First-principles data

SnGe (space group Pmna), +2% uniaxial strain along [010] by DFT-PBEsol -> density of states within about 0.2 eV of the Fermi level 0.116 states/eV per atom, energy relative to the unstrained cell 2.622 meV/atom, uniaxial stress, positive in tension 1.503 GPa
tetragonal Al$_2$BP$_2$As (space group I$\bar{4}$m2, No. 119) by DFT (LDA) -> mean electron effective mass 0.31 electron masses
tetragonal ZrCrAu$_8$ (space group P4/m, No. 83) by DFT-PBEsol (remark: without LO-TO splitting) -> highest zone-center phonon frequency 187 cm⁻¹
BaAsPN4 (space group Cc) by DFT-PBEsol -> lowest optical phonon at the zone centre (negative if imaginary) 85.68 cm⁻¹, mean electronic relative permittivity 5.174, long-wavelength refractive index (mean over directions) 2.275
cubic Sr$_4$Au$_4$Bi$_3$Sb (space group P$\bar{4}$3m, No. 215) by MACE-MPA-0 (machine-learned potential) -> transverse speed of sound in a polycrystal 1.255 km/s, elastic Debye temperature 134.5 K
monoclinic Na$_2$LaBiTeS$_3$ (space group Pm, No. 6) by DFT (r2SCAN) -> lattice constant a 7.346 Å, lattice constant b 4.237 Å, lattice constant c 7.409 Å, density 4.753 g/cm³, mean distance to the nearest neighbour 2.878 Å, β of the conventional cell 110.7 °
LaCo2SiAs (space group I4mm) by DFT (LDA) -> net magnetic moment 0.26 μB per atom
hexagonal La$_2$PdCuGe$_2$ (space group P$\bar{6}$m2, No. 187), at p = 1.5 GPa by hybrid DFT (HSE06) -> volume 22.4 Å³ per atom
hexagonal NaCdP (space group P6$_3$/mmc, No. 194) by GAM -> calculated smallest direct gap 0.464 eV
monoclinic RbAuSeTe$_2$ (space group C2/c, No. 15) by DFT-PBEsol -> formation energy -0.38 eV per atom
orthorhombic BaAgAsO$_4$ (space group Cmcm, No. 63) by hybrid DFT (HSE06) -> calculated smallest direct gap 4.007 eV
rhombohedral Ba$_4$CaSe$_5$ (space group R$\bar{3}$m, No. 166) by DFT (r2SCAN) (remark: without LO-TO splitting) -> highest zone-center phonon frequency 215 cm⁻¹
tetragonal Ba$_3$Sr (space group P4/mmm, No. 123) by WC -> calculated band gap 0.00 eV
tetragonal ZrPd$_2$Cu (space group I4/mmm, No. 139) by DFT (r2SCAN) -> volume 15.5 Å³ per atom
InGa2P3 (space group I-4m2) by PET-OMat-S (machine-learned potential) -> volume 22.6 Å³ per atom
orthorhombic TaTiZn$_4$ (space group Pmmm, No. 47) by SevenNet-l3i5 (machine-learned potential) (remark: without LO-TO splitting) -> highest zone-center phonon frequency 233 cm⁻¹
tetragonal Hf$_3$TaC$_2$N$_2$ (space group P4/mmm, No. 123) by DFT-PBEsol -> resistivity at 300 K 18.9 μΩ cm
monoclinic Au$_3$Ga$_3$SSe$_5$ (space group Cm, No. 8) by r2SCAN+D3(BJ) -> calculated band gap 0.00 eV
rhombohedral HgCd$_4$SeTe$_4$ (space group R3m, No. 160) by r2SCAN50 -> calculated band gap 3.01 eV
orthorhombic SnSi$_5$C$_6$ (space group Pmm2, No. 25) by DFT-PBEsol (remark: doubtful) -> static dielectric constant 11.2
orthorhombic VCr$_3$B$_2$ (space group Fmm2, No. 42) by vdW-DF3-opt2 -> density of states within about 0.2 eV of the Fermi level 0.821 states/eV per atom
FrGaO2 (space group I-42d) by HSE12 -> calculated smallest direct gap 5.019 eV
rhombohedral Cd$_2$Zn$_3$Se$_3$Te$_2$ (space group R3m, No. 160) by Stillinger-Weber (force field) (remark: without LO-TO splitting) -> highest zone-center phonon frequency 312 cm⁻¹
monoclinic PbCd$_4$TeSe$_4$ (space group Cm, No. 8) by SCAN (remark: doubtful: it includes the strain energy of another functional's geometry) -> energy of mixing from PbCd4Te5 and PbCd4Se5 in the Imm2 structure 1.49 meV/atom
trigonal Pt$_4$S$_3$Se$_3$Te$_2$ (space group P3m1, No. 156), same cell size and shape as Hf$_4$S$_3$Se$_3$Te$_2$ by DFT (r2SCAN) (remark: doubtful: the gap is so narrow that the bands may be crossed or inverted) -> calculated band gap 0.09 eV
FeSi (space group Pm-3m), +2% biaxial strain in the (001) plane by DFT (r2SCAN) (remark: doubtful) -> mean Fermi velocity 1.568 10⁵ m/s
tetragonal HgCd$_3$Te$_4$ (space group I$\bar{4}$2m, No. 121) by DFT (r2SCAN) (remark: doubtful) -> lattice thermal conductivity across the c axis at 300 K 1.722 W/(m K)
tetragonal CsRbCd$_2$P$_2$ (space group P4mm, No. 99) by DFT-PBEsol -> elastic Debye temperature 192.4 K
monoclinic In$_3$Ga$_4$SbAs$_6$ (space group Cm, No. 8) by DFT (r2SCAN) -> volume 25.9 Å³ per atom
monoclinic Mg$_2$TeS (space group Pm, No. 6) by DFT-PBEsol -> highest zone-centre vibration of the computed cell 345.4 cm⁻¹, energy of mixing from MgS and MgTe in the R3m structure 29.98 meV/atom
GeSi3C3Sn (space group Pm) by DFT-PBEsol -> volume 13.9 Å³ per atom
tetragonal ordered Sr2Ir2Al0.5Ga0.5Si (space group I4mm) by DFT (r2SCAN) -> formation energy -0.72 eV per atom